Computed values

Calculations on Ag2PtPd in P4/mmm with r2SCAN yield a mean density of states in a window of roughly ±0.2 eV centred on E_F of 0.463 states/eV per atom and an avg. Fermi velocity v_F of 7.001 10⁵ m/s.
Calculations on VPt5 in P4/mmm with HSE06 yield a formation energy per atom of -0.32 eV/atom.